Computed values

When the point defect $\mathrm{Ni_{i}}$ in Ge$_{4}$SeS$_{3}$ (P$\bar{1}$, no. 2) (chemically ordered alloy) is calculated with r2SCAN+rVV10 with HSE06 band edges (remark: a lower state may be missing; such peaks were too low in GaN), the emission peak energy for radiative hole capture in charge state -2 is 0.76 eV.
When the point defect $\mathrm{Ce_{Al}}$ in GaAl$_{3}$P$_{4}$ (P$\bar{4}$3m, no. 215) (chemically ordered alloy) is calculated with r2SCAN with HSE06 band edges (remark: such peaks were too low in GaN; not checked against measurements), the peak emission energy E$_{em}$ for electron capture at charge +1 (if radiative) is 1.42 eV.
We ran r2SCAN with HSE06 band edges + a polaron self-interaction correction on the point defect $\mathrm{Er_{Hf}}$ in zircon-type HfSiO$_{4}$ (remark: such peaks were too low in GaN; this method missed its lab check on levels) and found that its peak emission energy E$_{em}$ for electron capture at charge 0 (if radiative) is 5.29 eV.
When Au on Te's site in α-TeO2 is calculated with r2SCAN with HSE06 band edges (remark: such peaks were too low in GaN), the emission peak energy for radiative hole capture in charge state -2 is 1.53 eV.